DFT results

| Compound | Space group | Functional | Remark | Energy of mixing from BaTiP2S8 and BaTiAs2S8 in the P-3 structure [meV/atom] |
|---|---|---|---|---|
| BaTiAsPS8 | P3 | HISS | doubtful: it includes the strain energy of another functional's geometry | 1.479 |